DFT results

wurtzite ZnO(10-10) bearing 11.9 F per nm² after fluorination, F atom (bonded to Mo, and to 2 Zn of the surface) of intact adsorbed MoF6, coverage 0.75 per nm² by PBEsol ΔSCF on r2SCAN+rVV10 geometries (remark: not checked against measurements; the surface is metastable, as it has a lower form; partly dissociated, with a bond stretched by over 18%; at best metastable, as a reacted form is lower; a bond of the surface opens) → core-level F 1s binding-energy shift (relative to F bonded to Mo in gaseous MoF6) -1.10 eV